First-principles data

| Crystal | Symmetry | System | Method | Remark | Electron spin polarization in an energy window around EF [%] |
|---|---|---|---|---|---|
| rhombohedral Co2Ag2Cu(11-20) surface | R3m | 5.3-Å-thick slab | PBEsol | doubtful | -62.78 |